Calculated properties

crystal; system; theory; remark; thermochemical threshold E_th(0 K) [eV]
dissociative electron ionisation of an isolated ReO₂F₂ molecule giving neutral ReOF₂, O⁺ and 2 outgoing electrons; -; CCSD(T)//ωB97X-D3(BJ); "not checked against measurements; some of this molecule's thresholds have a large triples correction"; 19.15
the gas-phase dissociative electron attachment e⁻ + SiMe3(dmae) → SiMe2(dmae) + CH3⁻; dmae: 2-dimethylaminoethoxo; PBE0-D3(BJ)//ωB97X-D3(BJ); not checked against measurements; 3.84
gas-phase dissociative ionization e⁻ + ZnMe2(PH3) → ZnMe(PH3)⁺ + CH3 + 2 e⁻; -; r2SCAN-D4//ωB97X-D3(BJ); not checked against measurements; 8.28
gas-phase DEA channel AlH₃(OH₂) + e⁻ → AlH₂(OH₂)⁻ (as loosely bound fragments) + H; -; CCSD(T)//ωB97X-D3(BJ); not checked against measurements; 2.77
the gas-phase dissociative electron attachment e⁻ + IrF2(OH) → IrF2⁻ + OH; -; r2SCAN-D4//ωB97X-D3(BJ); not checked against measurements; 0.27
reaction Ir(CO)(NO)(g) + e⁻ → Ir(CO)⁻(g) + NO(g); -; B2GP-PLYP-D3(BJ)//ωB97X-D3(BJ); not checked against measurements; 1.53
gas-phase dissociative ionization e⁻ + GaMe2(NEt2) → GaMe(NEt2)⁺ + CH3 + 2 e⁻; -; B2GP-PLYP-D3(BJ)//ωB97X-D3(BJ); not checked against measurements; 8.86
the gas-phase dissociative ionization e⁻ + ZrCl3(OMe) → ZrCl3⁺ + OCH3 + 2 e⁻; -; PBE0-D3(BJ)//ωB97X-D3(BJ); not checked against measurements; 12.63
gas-phase ion-pair formation e⁻ + SnH3Me → SnH2Me⁺ + H⁻ + e⁻; -; CCSD(T)//ωB97X-D3(BJ); not checked against measurements; 9.65
the gas-phase dissociative electron attachment e⁻ + SnEt3Cl → SnEt2Cl + C2H5⁻; -; PBE0-D3(BJ)//ωB97X-D3(BJ); not checked against measurements; 3.00
gas-phase dissociative electron attachment e⁻ + SiI(NMe2) → SiI⁻ + NMe2; -; ωB97M-V//ωB97X-D3(BJ); not checked against measurements; 2.54
the gas-phase dissociative electron attachment e⁻ + GeEt3Cl → GeEt3⁻ + Cl; -; PBE0-D3(BJ)//ωB97X-D3(BJ); not checked against measurements; 3.29
NbF₅⁺ + PH₃ + 2e⁻ channel in electron ionization of gas-phase NbF₅(PH₃); -; B2GP-PLYP-D3(BJ)//ωB97X-D3(BJ); not checked against measurements; 13.81
gas-phase dissociative electron attachment e⁻ + Zr(NMe2)(OH)3 → Zr(NMe2)(OH)2⁻ + OH; -; PBE0-D3(BJ)//ωB97X-D3(BJ); not checked against measurements; 5.03
gas-phase dissociative ionization e⁻ + GeH2(OMe2) → GeH2⁺ (as loosely held pieces) + Me2O + 2 e⁻; -; CCSD(T)//ωB97X-D3(BJ); not checked against measurements; 9.58
gas-phase dissociative electron attachment e⁻ + Mo(Me-amd)2 → Mo(Me-amd)⁻ + Me-amd; Me-amd: N,N'-dimethylacetamidinato; PBE0-D3(BJ)//ωB97X-D3(BJ); "not checked against measurements; a ground state's spin is unsure"; 4.27
gas-phase dissociative ionization e⁻ + AlH(NEtMe2) → AlH + NEtMe2⁺ + 2 e⁻; -; r2SCAN-D4//ωB97X-D3(BJ); not checked against measurements; 8.14
gas-phase DEA reaction ClF₄ + e⁻ → ClF₃⁻ + F; -; r2SCAN-D4//ωB97X-D3(BJ); not checked against measurements; -2.54
the gas-phase dissociative electron attachment e⁻ + EtNH2 → NHEt⁻ + H; parent molecule: ethylamine; PBE0-D3(BJ)//ωB97X-D3(BJ); not checked against measurements; 3.64
e + WCl(NH₂) → Cl + W(NH₂)+ + 2e (dissociative ionization, gas phase); -; PBE0-D3(BJ)//ωB97X-D3(BJ); "not checked against measurements; a ground state's spin is unsure"; 11.44
reaction BH(NH₃)(g) + e⁻ → BH⁻(g) + NH₃(g); -; CCSD(T)//ωB97X-D3(BJ); "not checked against measurements; a ground state's spin is unsure; spin-contaminated"; 0.42
gas-phase dissociative electron attachment e⁻ + SiMe3Et → SiMe2Et⁻ + CH3; -; r2SCAN-D4//ωB97X-D3(BJ); not checked against measurements; 2.87
gas-phase dissociative ionization e⁻ + SiH(OMe)2 → SiH(OMe)⁺ + OCH3 + 2 e⁻; -; ωB97M-V//ωB97X-D3(BJ); not checked against measurements; 11.57
the gas-phase ion-pair formation e⁻ + RuF3Cl → RuF2Cl⁺ + F⁻ + e⁻; -; ωB97M-V//ωB97X-D3(BJ); "not checked against measurements; a ground state's spin is unsure"; 10.09
the gas-phase ion-pair formation e⁻ + HfCl3(O2CH) → HfCl2(O2CH)⁺ + Cl⁻ + e⁻; -; B2GP-PLYP-D3(BJ)//ωB97X-D3(BJ); not checked against measurements; 8.35
the gas-phase dissociative electron attachment e⁻ + GeH2Cl → GeH2 + Cl⁻; -; ωB97M-V//ωB97X-D3(BJ); not checked against measurements; -0.61
the gas-phase ion-pair formation e⁻ + AuMe(PF3) → Au(PF3)⁺ + CH3⁻ + e⁻; -; B2GP-PLYP-D3(BJ)//ωB97X-D3(BJ); not checked against measurements; 10.63
the gas-phase dissociative ionization e⁻ + La(NH2)2 → La(NH2)⁺ + NH2 + 2 e⁻; -; r2SCAN-D4//ωB97X-D3(BJ); not checked against measurements; 8.91
dissociative electron attachment to gas-phase OsOF₃ yielding O⁻ and OsF₃; -; ωB97M-V//ωB97X-D3(BJ); "not checked against measurements; unsure, as CCSD(T) disagrees"; 3.64
gas-phase ion-pair dissociation e⁻ + NiClBr → NiBr⁺ + Cl⁻ + e⁻; -; CCSD(T)//ωB97X-D3(BJ); "not checked against measurements; a ground state's spin is unsure"; 9.30
the gas-phase dissociative electron attachment e⁻ + TaCl2Br3 → TaCl2Br2⁻ + Br; -; B2GP-PLYP-D3(BJ)//ωB97X-D3(BJ); not checked against measurements; 1.20
the gas-phase ion-pair formation e⁻ + c-C3F6O → C2F3O⁺ (SMILES F[C]1OC1(F)F) (rearranged) + CF3⁻ + e⁻; parent molecule: hexafluoropropylene oxide; ωB97M-V//ωB97X-D3(BJ); not checked against measurements; 10.24